Formula & Symmetry & Case & Method & Result \\
\hline
Ir$_{3}$CoSi$_{2}$ & Pmc2$_{1}$, orthorhombic & - & OFR2 & density of states within about 0.4 eV of the Fermi level 0.593 states/eV per atom; spin polarisation near the Fermi level -4.22 %; largest spin moment on one atom 1.118 μB \\
TiMoSe$_{2}$Te$_{2}$ & P3m1, trigonal & - & SCAN & density of states within about 0.4 eV of the Fermi level 0.321 states/eV per atom \\
WTi$_{2}$VC$_{4}$ & R$\bar{3}$m, rhombohedral & neutral antisite vanadium on the W sublattice, supercell size: 32 atoms & PBEsol & density of states within about 0.4 eV of the Fermi level 0.382 states/eV per atom \\
Ti$_{3}$Se$_{4}$STe & Cm, monoclinic & - & vdW-DF-cx & density of states within about 0.4 eV of the Fermi level 0.392 states/eV per atom \\
sudovikovite (PtSe$_{2}$) & - & Re-on-Pt substitution (RePt), 1 out of 9 & PBEsol+SOC & density of states within about 0.4 eV of the Fermi level 0.335 states/eV per atom; net spin moment of the cell 1.849 μB; largest spin moment on one atom 1.242 μB; largest orbital moment on one atom, in size 0.116 μB \\
Ba$_{2}$AuAg$_{3}$Sn$_{4}$ & P$\bar{4}$m2, tetragonal & Pd-on-Au substitution (PdAu), 1 out of 4 & r2SCAN+SOC & density of states within about 0.4 eV of the Fermi level 0.464 states/eV per atom \\
Mg$_{3}$YSc$_{3}$ & P6$_{3}$/m, hexagonal & - & HSE03 & density of states within about 0.4 eV of the Fermi level 1.120 states/eV per atom \\
L21 ScAg$_{2}$In & - & Cu-on-Ag substitution (CuAg), 1 out of 16 & PBEsol & density of states within about 0.4 eV of the Fermi level 0.388 states/eV per atom \\
CaMgIn & Pnma, orthorhombic & - & r2SCAN & density of states within about 0.4 eV of the Fermi level 0.562 states/eV per atom \\
β-Cr$_{2}$N & P$\bar{3}$1m, trigonal & W-on-Cr substitution (WCr), 1 out of 18 & optB88-vdW & density of states within about 0.4 eV of the Fermi level 1.079 states/eV per atom \\
Y$_{4}$Sn$_{3}$ & I$\bar{4}$3d, cubic & - & BEEF-vdW & density of states within about 0.4 eV of the Fermi level 0.557 states/eV per atom \\
Mo$_{2}$CoNi & I4/mmm, tetragonal & neutral antisite Co on the Mo sublattice (CoMo), supercell size: 32 atoms & vdW-DF-cx & density of states within about 0.4 eV of the Fermi level 1.026 states/eV per atom; spin polarisation near the Fermi level 1.02 %; net spin moment of the cell 6.178 μB; largest spin moment on one atom 0.997 μB \\
Hf$_{2}$Ta$_{3}$Si$_{4}$ & P2$_{1}$/c, monoclinic & - & GAM & density of states within about 0.4 eV of the Fermi level 0.353 states/eV per atom \\
La$_{2}$RuAgC & P4/mmm, tetragonal & Mg-on-Ag substitution (MgAg), 1 out of 6 & HSE06 & density of states within about 0.4 eV of the Fermi level 0.403 states/eV per atom \\
Pt$_{6}$Pd$_{2}$Cu & P$\bar{6}$m2, hexagonal & Ga-on-Pt substitution (GaPt) (next to 3 Cu and 9 Pt), 16.7% Ga substitution & r2SCAN & density of states within about 0.4 eV of the Fermi level 1.007 states/eV per atom \\
Y$_{4}$AsSe$_{3}$ & I4/mmm, tetragonal & Zr-on-Y substitution (ZrY) (next to 2 As and 4 Se), 1 out of 16 & TM & density of states within about 0.4 eV of the Fermi level 0.443 states/eV per atom \\